Simulation summary

| formula | space group | system | method | remark | result |
|---|---|---|---|---|---|
| MoP | P-6m2 | W migration by the vacancy mechanism, on Mo's site, paired with a vacancy of Mo, rich limits set by the pure elements or spontaneous vacancies, ignoring other compounds | PBEsol on r2SCAN geometries | the same calculation in r2SCAN missed its lab check; a structure wasn't relaxed in its final electronic state; diffusion in real samples may be far faster | activation energy of diffusion with equilibrium vacancies, Mo-rich 6.79 eV; activation energy of diffusion with equilibrium vacancies, P-rich 5.27 eV |
| ZrB2 | P6/mmm | vacancy-mediated migration of K, on Zr's site, paired with a vacancy of Zr, rich limits set by the pure elements or spontaneous vacancies, ignoring other compounds | r2SCAN | this method missed its lab check; may not be converged with the cell's size; diffusion in real samples may be far faster | activation energy of diffusion with equilibrium vacancies, Zr-rich 10.54 eV; activation energy of diffusion with equilibrium vacancies, B-rich 7.34 eV |
| WC | P-6m2 | vacancy-mediated migration of Bi, on C's site, paired with a vacancy of C, rich limits set by the pure elements or spontaneous vacancies, ignoring other compounds | r2SCAN | this method missed its lab check; diffusion in real samples may be far faster | activation energy of diffusion with equilibrium vacancies, W-rich 6.16 eV; activation energy of diffusion with equilibrium vacancies, C-rich 6.62 eV |
| Ru2Al3 | I4/mmm | vacancy-mediated migration of Fe, on Ru's site, paired with a vacancy of Ru, rich limits set by the pure elements or spontaneous vacancies, ignoring other compounds | optB86b-vdW on r2SCAN geometries | the same calculation in r2SCAN missed its lab check; an upper bound; diffusion in real samples may be far faster | activation energy of diffusion with equilibrium vacancies, Ru-rich 5.20 eV; activation energy of diffusion with equilibrium vacancies, Al-rich 3.53 eV |
| TiSi2 | Cmcm | vacancy-mediated migration of Ga, on Si's site, paired with a vacancy of Si, axes a < c < b, rich limits set by the pure elements or spontaneous vacancies, ignoring other compounds | optB86b-vdW on r2SCAN geometries | the same calculation in r2SCAN missed its lab check; diffusion in real samples may be far faster | activation energy of diffusion with equilibrium vacancies, Ti-rich 0.72 eV; activation energy of diffusion with equilibrium vacancies, Si-rich 1.57 eV |
| OsAl | Pm-3m | Al migration by the vacancy mechanism, self-diffusion, rich limits set by the pure elements or spontaneous vacancies, ignoring other compounds | RPBE on r2SCAN geometries | the same calculation in r2SCAN missed its lab check; diffusion in real samples may be far faster | activation energy of diffusion with equilibrium vacancies, Os-rich 5.56 eV; activation energy of diffusion with equilibrium vacancies, Al-rich 6.28 eV |
| W | Pm-3n | vacancy-mediated migration of Ca, on W's site, paired with a vacancy of W | PBEsol on r2SCAN geometries | the same calculation in r2SCAN missed its lab check on differences between solutes | activation energy of diffusion with equilibrium vacancies 5.78 eV; diffusion activation energy at constant vacancy concentration 2.03 eV |
| Nb2N | P-31m | Y migration by the vacancy mechanism, on Nb's site, paired with a vacancy of Nb, rich limits set by the pure elements or spontaneous vacancies, ignoring other compounds | RPBE on r2SCAN geometries | the same calculation in r2SCAN missed its lab check; diffusion in real samples may be far faster | activation energy of diffusion with equilibrium vacancies, Nb-rich 5.77 eV; activation energy of diffusion with equilibrium vacancies, N-rich 4.55 eV |
| RuAl | Pm-3m | vacancy-mediated migration of Ca, on Al's site, paired with a vacancy of Al, rich limits set by the pure elements or spontaneous vacancies, ignoring other compounds | PBEsol on r2SCAN geometries | the same calculation in r2SCAN missed its lab check; an upper bound; the vacancy wasn't relaxed in its final electronic state; diffusion in real samples may be far faster | activation energy of diffusion with equilibrium vacancies, Ru-rich 5.57 eV; activation energy of diffusion with equilibrium vacancies, Al-rich 6.83 eV |
| Ni2Al3 | P-3m1 | vacancy-mediated migration of Cu, on Al's site, paired with a vacancy of Al, rich limits set by the pure elements or spontaneous vacancies, ignoring other compounds | RPBE on r2SCAN geometries | the same calculation in r2SCAN missed its lab check; diffusion in real samples may be far faster | activation energy of diffusion with equilibrium vacancies, Ni-rich 2.67 eV; activation energy of diffusion with equilibrium vacancies, Al-rich 3.67 eV |
| Nb | Im-3m | vacancy-mediated migration of Be, on Nb's site, paired with a vacancy of Nb | optB86b-vdW on r2SCAN geometries | the same calculation in r2SCAN missed its lab check on differences between solutes | activation energy of diffusion with equilibrium vacancies 3.30 eV; diffusion activation energy at constant vacancy concentration 0.50 eV |
| TiB2 | P6/mmm | Zr migration by the vacancy mechanism, on Ti's site, paired with a vacancy of Ti, rich limits set by the pure elements or spontaneous vacancies, ignoring other compounds | optB86b-vdW on r2SCAN geometries | the same calculation in r2SCAN missed its lab check; may not be converged with the cell's size; diffusion in real samples may be far faster | activation energy of diffusion with equilibrium vacancies, Ti-rich 11.50 eV; activation energy of diffusion with equilibrium vacancies, B-rich 8.21 eV |
| ScAl | Pm-3m | In migration by the vacancy mechanism, starting from In on Sc's site and a vacancy of Sc, whose lowest pair has In moved to Al's site, rich limits set by the pure elements or spontaneous vacancies, ignoring other compounds | r2SCAN | this method missed its lab check; the whole cell distorts, so it may depend on the cell's size; an upper bound; diffusion in real samples may be far faster | activation energy of diffusion with equilibrium vacancies, Sc-rich 2.59 eV; activation energy of diffusion with equilibrium vacancies, Al-rich 1.61 eV |
| Ti2AlC | P63/mmc | vacancy-mediated migration of Sb, on Al's site, paired with a vacancy of Al | RPBE on r2SCAN geometries | the same calculation in r2SCAN missed its lab check; diffusion in real samples may be far faster | activation energy for diffusion including the vacancy formation energy relative to bulk aluminum 3.40 eV |
| MoN | Pnma | vacancy-mediated migration of Zr, on Mo's site, paired with a vacancy of Mo, axes b < c < a, rich limits set by the pure elements or spontaneous vacancies, ignoring other compounds | RPBE on r2SCAN geometries | the same calculation in r2SCAN missed its lab check; the perfect host can distort, which makes this less sure; a structure wasn't relaxed in its final electronic state; diffusion in real samples may be far faster | activation energy of diffusion with equilibrium vacancies, Mo-rich 3.10 eV; activation energy of diffusion with equilibrium vacancies, N-rich 2.66 eV |
| MoC | P-6m2 | vacancy-mediated migration of Bi, on C's site, paired with a vacancy of C, rich limits set by the pure elements or spontaneous vacancies, ignoring other compounds | optB86b-vdW on r2SCAN geometries | the same calculation in r2SCAN missed its lab check; diffusion in real samples may be far faster | activation energy of diffusion with equilibrium vacancies, Mo-rich 4.84 eV; activation energy of diffusion with equilibrium vacancies, C-rich 5.29 eV |